With r²SCAN, we obtain for LaCrS₃ in Pnma a 1D u_rms(La) at 0 K of 0.035 Å, a 1D u_rms(Cr) at 0 K of 0.042 Å and a 1D u_rms(S) at 0 K of 0.049 Å.

Calculations on Ba₃Sb₂O₆ in P-1 with r²SCAN yield a 1D u_rms(Ba) at 0 K of 0.041 Å, a 1D u_rms(Sb) at 0 K of 0.038 Å and a 1D u_rms(O) at 0 K of 0.072 Å.

With r²SCAN+U, we obtain for Ba₃HfV₂O₉ in C2 a 1D u_rms(Ba) at 0 K of 0.034 Å, a 1D u_rms(Hf) at 0 K of 0.027 Å, a 1D u_rms(V) at 0 K of 0.037 Å and a 1D u_rms(O) at 0 K of 0.057 Å.

With r²SCAN+rVV10, we obtain for BaGd₂S₄ in Pnma a 1D u_rms(Ba) at 0 K of 0.038 Å, a 1D u_rms(Gd) at 0 K of 0.035 Å and a 1D u_rms(S) at 0 K of 0.052 Å.

Calculations on half-Heusler ZrPtSn with r²SCAN yield a 1D u_rms(Zr) at 0 K of 0.033 Å, a 1D u_rms(Pt) at 0 K of 0.029 Å and a 1D u_rms(Sn) at 0 K of 0.033 Å.

Calculations on SrCaZnBi2 in Cmc21 with r²SCAN+rVV10 yield a 1D u_rms(Sr) at 0 K of 0.050 Å, a 1D u_rms(Ca) at 0 K of 0.053 Å, a 1D u_rms(Zn) at 0 K of 0.051 Å and a 1D u_rms(Bi) at 0 K of 0.036 Å.

Calculations on BaFe₂Se₃ in Pm with r²SCAN+rVV10 yield a 1D u_rms(Ba) at 0 K of 0.048 Å, a 1D u_rms(Fe) at 0 K of 0.046 Å and a 1D u_rms(Se) at 0 K of 0.048 Å.

Calculations on FeTaO4 in Pbcn with r²SCAN+U yield a 1D u_rms(Fe) at 0 K of 0.040 Å, a 1D u_rms(Ta) at 0 K of 0.027 Å and a 1D u_rms(O) at 0 K of 0.053 Å.